Relaxed structures from a DFT study of N on O's site next to N on O's site in Y2O3 (Ia-3)

They can include metastable forms, forms that only their symmetry keeps from distorting, and reference structures, such as a clean host or a free molecule. Many lattices were held, and may come from another functional. Learned potentials proposed many of the starting structures, and made any amorphous part.

A supercell with the defect (2 N, 94 O and 64 Y atoms, charge +1, net moment 1 μB), relaxed in HSE06:
160
Lattice="0 -10.6089 -10.6089 -10.6089 10.6089 0 10.6089 0 -10.6089" pbc="T T T"
O 6.799 -6.681 -20.168
O 9.553 -9.097 -19.853
O 1.382 -1.042 -19.741
Y 7.611 -5.304 -18.551
Y -2.31 0.006 -18.594
Y 5.308 -2.652 -18.218
Y -0.013 2.671 -18.227
O 9.227 -6.344 -17.388
O 3.925 -4.266 -17.416
O 1.381 1.065 -17.43
O 6.346 -6.798 -17.294
O 1.038 -3.818 -17.317
O -1.038 -1.486 -17.318
O 3.814 -1.38 -16.966
O -1.493 1.387 -16.98
O 6.791 -3.923 -16.95
Y -0.008 0.038 -15.964
Y 5.3 -10.601 -15.91
Y 7.953 -7.609 -15.91
Y 5.308 -5.312 -15.91
Y 2.679 -3.021 -15.95
Y -2.679 -2.284 -15.95
Y 2.654 2.327 -15.944
Y -0.002 5.306 -15.891
O 3.813 -6.685 -14.868
O -1.532 -3.955 -14.864
O 9.118 -3.93 -14.854
O 1.532 -1.35 -14.864
O -3.813 1.38 -14.868
O 1.056 1.506 -14.558
O 1.392 -4.296 -14.507
O 4.256 -3.815 -14.536
O -4.256 -1.49 -14.536
O 6.328 -1.482 -14.518
O -1.392 -1.008 -14.507
O -1.049 3.799 -14.52
O 3.926 -9.563 -14.425
O 6.684 -6.35 -14.425
O 3.925 1.055 -14.425
Y 0 -2.652 -13.855
Y 5.304 -7.957 -13.608
Y -2.358 -5.364 -13.35
Y 2.359 0.059 -13.351
Y 2.992 -5.304 -13.269
Y -2.993 0 -13.269
Y 7.598 0.004 -13.254
Y -2.309 5.297 -13.255
Y 0.012 -7.932 -12.913
Y 5.274 -2.657 -12.904
Y -5.275 -2.648 -12.904
Y -0.012 2.627 -12.912
O 1.384 -6.328 -12.084
O 6.672 -4.254 -12.106
O -3.791 -4.227 -12.081
O -6.673 -1.051 -12.106
O 3.791 -1.077 -12.081
O -1.384 1.023 -12.085
O 1.39 4.208 -12.104
O 4.256 -6.794 -11.992
O -4.257 1.49 -11.992
O 6.334 1.494 -11.992
O 4.275 3.811 -11.991
O -1.048 6.785 -11.985
O 1.487 -9.213 -11.652
O -1.485 -6.557 -11.666
N -0.46 -3.168 -11.689
N 0.458 -2.138 -11.688
O 6.747 -1.377 -11.652
O 1.485 1.252 -11.667
O -1.487 3.908 -11.652
O 3.801 -3.936 -11.64
O -3.801 -1.369 -11.64
Y 0.002 -10.596 -10.618
Y 2.662 -7.604 -10.606
Y -5.278 -5.306 -10.607
Y -7.946 -2.305 -10.617
Y -5.303 0.005 -10.611
Y 5.277 0.002 -10.607
Y -2.662 2.299 -10.606
Y 7.953 2.331 -10.617
Y 2.656 2.974 -10.617
Y -5.306 5.299 -10.611
Y -0.002 5.291 -10.618
Y -2.663 7.61 -10.617
Y 0.063 -5.281 -10.549
Y -2.64 -2.937 -10.535
Y 2.64 -2.367 -10.535
Y -0.063 -0.024 -10.549
O -6.794 1.382 -9.569
O 3.809 1.376 -9.559
O -3.816 3.922 -9.569
O 1.495 6.676 -9.588
O -1.495 9.238 -9.588
O 1.541 -3.947 -9.456
O -1.541 -1.358 -9.456
O 1.051 -6.779 -9.222
O -4.252 -3.804 -9.224
O -6.345 -1.489 -9.232
O 4.252 -1.5 -9.223
O -1.051 1.474 -9.222
O 1.055 3.793 -9.244
O -4.264 6.794 -9.232
O -1.38 -4.273 -9.094
O 1.379 -1.031 -9.094
O -3.929 1.047 -9.11
O 6.679 1.048 -9.147
O -6.68 4.258 -9.11
O 3.93 4.256 -9.147
O -1.383 6.346 -9.132
Y 0 -2.652 -8.271
Y -5.305 2.652 -8.306
Y 5.304 2.652 -8.306
Y 0 7.957 -8.33
Y -7.608 0.001 -7.971
Y -3.001 5.303 -7.971
Y 2.31 5.298 -7.985
Y 2.328 -5.316 -7.909
Y -2.329 0.011 -7.909
Y 2.998 0 -7.942
Y 0.012 2.634 -7.618
Y -5.308 7.957 -7.609
O -3.933 -1.049 -6.773
O 1.382 1.039 -6.779
O -1.381 4.24 -6.821
O -6.677 6.353 -6.773
O -3.926 9.571 -6.807
O -6.349 1.49 -6.685
O 4.263 1.493 -6.684
O -4.26 3.814 -6.686
O 1.046 -3.811 -6.644
O -1.047 -1.494 -6.644
O 1.493 3.918 -6.371
O -3.814 6.685 -6.357
O 3.818 -1.381 -6.34
O -1.478 1.382 -6.335
O -9.131 3.923 -6.335
Y 0.008 5.267 -5.355
Y -2.656 -2.312 -5.279
Y -5.299 -0.008 -5.317
Y 0.001 -0.002 -5.283
Y 2.656 2.304 -5.301
Y -2.654 2.977 -5.335
Y -5.31 5.313 -5.317
Y -7.954 7.616 -5.279
O -3.822 1.379 -4.265
O -6.786 3.925 -4.265
O 1.491 -1.375 -4.245
O 1.048 1.505 -3.911
O -1.056 3.799 -3.949
O -6.328 6.786 -3.908
O -1.388 -1.045 -3.786
O -3.924 4.25 -3.816
O -9.221 6.349 -3.786
Y 0 -2.652 -2.986
Y -5.304 2.652 -3.005
Y 2.309 0.007 -2.646
Y -7.598 5.3 -2.645
O -1.389 1.097 -1.495
O -9.561 9.128 -1.376
O -6.747 6.681 -1.043
